Simulation summary

* orthorhombic AlBN<sub>2</sub> (Pmm2): r²SCAN+rVV10 m<sub>h</sub>* (harmonic average over directions) 1.774 m0
* tetragonal BaGa<sub>2</sub>ZrO<sub>6</sub> (P4/mmm), on the lattice of BaAl2ZrO6: GGA-PBEsol m<sub>h</sub>* (harmonic average over directions) 1.041 m0
* α-quartz SiO2 (P3221), at 8 GPa: GGA-PBEsol (remark: doubtful) m<sub>h</sub>* (harmonic average over directions) 4.362 m0
* monoclinic LiAgF<sub>4</sub> (P2<sub>1</sub>/c): GGA-PBEsol (remark: doubtful) m<sub>h</sub>* (harmonic average over directions) 4.386 m0
* orthorhombic Ga<sub>3</sub>AlN<sub>4</sub> (Amm2), at 1.5 GPa: GGA-PBEsol m<sub>h</sub>* (harmonic average over directions) 0.440 m0
* orthorhombic Hf<sub>3</sub>ZrO<sub>8</sub> (Pmm2): DFT-LDA (remark: doubtful) m<sub>h</sub>* (harmonic average over directions) 1.164 m0
* wurtzite SnC, +1.5% biaxial strain in the (0001) plane: GLLB-SC m<sub>h</sub>* (harmonic average over directions) 0.187 m0
* GeSi15 (Amm2): GGA-PBEsol m<sub>h</sub>* (harmonic average over directions) 0.210 m0